First-principles data

AM05 run on zircon-type HfSiO₄, uniaxial [001] strain of +1%, laterally clamped (remark: doubtful) finished: me* = 3.03 m_e
GGA-PBEsol run on SiGe11 in C222 (remark: doubtful: the gap is so narrow that the bands may be inverted) finished: me* = 0.01 m_e
LAK run on Sn₃TeSe₅ in #146 finished: me* = 0.31 m_e
HSE run on Na2AuGaF6 in C2/m, +0.5% biaxial strain in the (100) plane finished: me* = 0.80 m_e
r²SCAN+D3(BJ) run on Te2Se in P63mc, +1.5% uniaxial strain along [0001] finished: me* = 0.12 m_e
HSE06+D3(BJ) run on C₁₀H₄As₂S₂ in #14 finished: me* = 2.42 m_e
r²SCAN+rVV10 run on Sn2BiNbO6 in R3, +4.5% uniaxial strain along [11-20], other dimensions held (remark: doubtful) finished: me* = 1.73 m_e
r²SCAN run on CdSnP₂ chalcopyrite, shear strain of +1.8% between the [110] and [001] directions finished: me* = 0.07 m_e [experiment: unstrained CdSnP2 (chalcopyrite, I-42d): electron mass 0.036 m_e (300 K)]
GGA-PBEsol run on pyrite-type GeN₂, under biaxial strain of -1% in the (001) plane finished: me* = 0.51 m_e
GGA-PBEsol run on magnesium niobium oxide MgNb₂O₆ in #162 finished: me* = 1.73 m_e
r²SCAN+D3(BJ) run on C₁₂H₆N₂O₂S₂ in #14, under an applied pressure of 2 GPa (remark: doubtful) finished: me* = 2.28 m_e
PBEsol+D3(BJ) run on silver sulfide Ag₂S in #63 finished: me* = 0.30 m_e [experiment: Ag2S (β): electron mass 0.23 m_e]
TASK run on ZnLi2SiTe4 in I-42m finished: me* = 0.29 m_e
r²SCAN run on Cd2GeSe4 in I-4 finished: me* = 0.15 m_e
MVS run on Pb2HFBr2 in P-4m2 finished: me* = 0.39 m_e
rev-vdW-DF2 run on NaSr₂Pb₂B₃N₆ in #69 finished: me* = 0.48 m_e
GGA-PBEsol run on bismuth indium fluoride BiInF₆ in #147 finished: me* = 0.78 m_e
GGA-PBEsol run on BaSr3Ti4O12 in Amm2, on the lattice of BaSr3Zr4O12 finished: me* = 0.73 m_e
PBEsol+D3 run on Sr2BiSbO6 in R-3, at 8 GPa finished: me* = 0.48 m_e
LDA run on C₂₂H₁₂S₄ in #2, under an applied pressure of 4 GPa finished: me* = 2.75 m_e
r²SCAN run on Rb3RhH6 in Fm-3m, at 1.5 GPa finished: me* = 0.56 m_e
GGA-PBEsol run on zinc oxide ZnO in #156 finished: me* = 0.12 m_e [experiment: ZnO (hexagonal (C6v), P63mc): electron mass 0.28 m_e (single crystal)]
r²SCAN run on potassium aluminum oxide KAlO₂ in #61, under biaxial strain of +1.6% in the (001) plane finished: me* = 0.43 m_e
rVV10 run on C₃I₃N₃ in #167, under an applied pressure of 3 GPa finished: me* = 0.85 m_e
GGA-PBEsol run on Ga₃B₅N₇P in #156 finished: me* = 0.88 m_e
GGA-PBEsol run on ordered MgSe₀.₁₂₅Te₀.₈₇₅ in #42, under biaxial strain of -0.75% in the (100) plane finished: me* = 0.18 m_e
GLLB-SC run on ordered Sn₂.₅Si₀.₅N₄ in #166 finished: me* = 0.15 m_e
r²SCAN run on Y₄HfGe₃O₁₄ in #166 finished: me* = 0.45 m_e
MS-B86bl run on Cd2GeSiN4 in I-42m, -1.5% biaxial strain in the (001) plane finished: me* = 0.15 m_e
r²SCAN run on lead tin zirconium oxide Pb₂SnZr₃O₉ in #123 (remark: doubtful) finished: me* = 0.28 m_e
WC run on cesium sodium vanadium oxide CsNa₂VO₄ in #121 finished: me* = 1.80 m_e
BEEF-vdW run on C6Al2Cl10N2S4 in P-1, at 1.5 GPa (remark: doubtful) finished: me* = 1.93 m_e